Task: estimate the r2SCAN+rVV10 result for Pb4SSeTe2 [Pm, no. 6].
Answer: harmonic mean of the directional hole effective masses 0.179 m0

Q: What does DFT (r2SCAN) give for Sn4PbSTe4 [R3m]?
A: The harmonic mean of the directional hole effective masses is 0.159 m0.

Q: What does DFT-PBEsol give for RbCl [Pm-3m] (+0.5% biaxial strain in the (110) plane) (remark: doubtful)?
A: The harmonic mean of the directional hole effective masses is 1.387 m0.

Task: estimate the PBE+D3 result for GeSiO4 [P21/c] (+1.5% uniaxial strain along [001]).
Answer: harmonic mean of the directional hole effective masses 1.357 m0

Task: estimate the r2SCAN+rVV10 result for Pb$_3$ZrTi$_2$O$_9$ [P$\bar{3}$m1].
Answer: harmonic mean of the directional hole effective masses 0.496 m0

Task: estimate the GLLB-SC result for Sn$_2$Ge$_2$Se$_3$Te [Pm].
Answer: harmonic mean of the directional hole effective masses 0.322 m0

Task: estimate the PBE+D4 result for InCu$_7$O$_4$ [C2/m].
Answer: harmonic mean of the directional hole effective masses 1.378 m0

Q: What does DFT-PBEsol give for Mg$_4$SnSiO$_8$ [P3m1] (uniaxial strain ∥ [0001]: +1%)?
A: The harmonic mean of the directional hole effective masses is 3.502 m0, the ΔE vs. the undeformed cell is 0.872 meV/atom and the tension-positive uniaxial stress is 2.707 GPa.

Task: estimate the DFT-PBE result for Ga$_5$AlP$_6$ [Cm].
Answer: harmonic mean of the directional hole effective masses 0.224 m0

Task: estimate the r2SCAN+D3(BJ) result for a freestanding sheet of In$_6$Se$_5$S (uniaxially strained by +1% along a shortest lattice vector) (remark: doubtful).
Answer: harmonic mean of the directional hole effective masses 4.678 m0

Task: estimate the PBE+D3(BJ) result for BeBi$_2$TiO$_6$ [P4mm].
Answer: harmonic mean of the directional hole effective masses 0.593 m0

Task: estimate the DFT-PBE result for Mg$_8$S$_4$Se$_3$Te [P3m1].
Answer: harmonic mean of the directional hole effective masses 0.474 m0

Task: estimate the BLYP+D3 result for ordered Mg$_{0.25}$Zn$_{0.75}$O [Pmm2] (+0.75% equibiaxial strain in (001)) (remark: doubtful).
Answer: harmonic mean of the directional hole effective masses 0.640 m0

Task: estimate the DFT-PBEsol result for SrAl$_2$ZrO$_6$ [P4/mmm] (under 9 GPa).
Answer: harmonic mean of the directional hole effective masses 0.757 m0

Task: estimate the PBE+D3(BJ) result for W$_3$MoSe$_4$Te$_3$S [Pm] (+2.25% shear, axes [100] and [010]).
Answer: harmonic mean of the directional hole effective masses 1.112 m0, ΔE vs. the undeformed cell 2.447 meV/atom and shear stress component 1.656 GPa

Q: What does DFT (LDA) give for HfPtS$_4$ [P2/m]?
A: The harmonic mean of the directional hole effective masses is 0.556 m0.

Q: What does DFT-PBEsol give for BaAg2ZrTe4 [Cmm2]?
A: The harmonic mean of the directional hole effective masses is 0.562 m0.

Q: What does DFT (r2SCAN) give for YIn$_2$N$_3$ [C2/c] (remark: doubtful)?
A: The harmonic mean of the directional hole effective masses is 0.623 m0.

Task: estimate the DFT-PBE result for Sc$_3$AlO$_6$ [R3] (remark: doubtful).
Answer: harmonic mean of the directional hole effective masses 1.353 m0

Task: estimate the PBE+D3(BJ) result for LiHP$_2$O$_6$ [R32] (remark: doubtful).
Answer: harmonic mean of the directional hole effective masses 3.721 m0

Q: What does DFT-PBE give for LaTiTaO$_6$ [Pna2$_1$] (-1.5% equibiaxial strain in (001)) (remark: doubtful)?
A: The harmonic mean of the directional hole effective masses is 1.915 m0.

Task: estimate the PBE+D3 result for ordered In$_{0.5}$Al$_{0.5}$N [Cm] (uniaxial strain ∥ [010]: +3.6%).
Answer: harmonic mean of the directional hole effective masses 0.445 m0

Task: estimate the optB88-vdW result for RbLiO [P63/mmc].
Answer: harmonic mean of the directional hole effective masses 1.510 m0, modulus of rigidity (Hill average) 30.57 GPa, modulus of elasticity (Hill average) 74.80 GPa, elastic tensor component C$_{11}$ 92.24 GPa and elastic tensor component C$_{12}$ 26.93 GPa

Q: What does DFT-PBEsol give for Bi$_2$Al$_4$O$_9$ [Pbam] (-2.25% equibiaxial strain in (001))?
A: The harmonic mean of the directional hole effective masses is 1.911 m0, the ΔE vs. the undeformed cell is 9.777 meV/atom and the mean in-plane stress (negative in compression) is -5.670 GPa.

Q: What does DFT (r2SCAN) give for MgCdSn$_2$O$_4$ [P4mm] (remark: doubtful)?
A: The harmonic mean of the directional hole effective masses is 1.873 m0.

Q: What does DFT-PBE give for Sr2TiSnO6 [P4/m] (on the lattice of Sr2HfSnO6)?
A: The harmonic mean of the directional hole effective masses is 1.202 m0.

Task: estimate the DFT-PBE result for Ba$_2$ZrTiO$_6$ [Fm$\bar{3}$m] (uniaxial strain ∥ [110]: +1%).
Answer: harmonic mean of the directional hole effective masses 1.194 m0, ΔE vs. the undeformed cell 1.092 meV/atom and tension-positive uniaxial stress 2.481 GPa

Task: estimate the DFT-PBE result for K3P [P63/mmc] (+5.4% shear strain between [1-100] and [0001]) (remark: doubtful: the gap is so narrow that the bands may be inverted).
Answer: harmonic mean of the directional hole effective masses 1.632 m0

Q: What does rev-vdW-DF2 give for GeBiSbS$_4$ [R3m] (-1% equibiaxial strain in (0001)) (remark: doubtful: the gap is so narrow that the bands may be inverted)?
A: The harmonic mean of the directional hole effective masses is 0.477 m0.

Task: estimate the DFT (r2SCAN) result for Cs$_2$PbSnBr$_6$ [Fm$\bar{3}$m].
Answer: harmonic mean of the directional hole effective masses 0.119 m0

Task: estimate the DFT-PBEsol result for InAlO$_3$ [R$\bar{3}$c].
Answer: harmonic mean of the directional hole effective masses 1.729 m0, modulus of rigidity (Hill average) 76.41 GPa, modulus of elasticity (Hill average) 202.9 GPa, elastic tensor component C$_{11}$ 328.9 GPa and elastic tensor component C$_{12}$ 228.9 GPa

Q: What does DFT (r2SCAN) give for K5RbI6 [C2/m]?
A: The harmonic mean of the directional hole effective masses is 1.103 m0.